Computed values

Crystal & System & Functional & Remark & Electrons lost by Nb at its resting site (Bader analysis) [e] & Volume of the Bader basin of Nb at its resting site [Å3] & Magnetic moment of Nb at rest [Bohr magnetons] & Distance from Nb to its nearest neighbor at rest [angstrom] \\
\hline
an extra Nb atom in amorphous W36Si14N50 & relaxed from the largest voids, mean over sites & DFT (r2SCAN) & a learned potential made the glass & 1.81 & 13.1 & 0 & 2.04 \\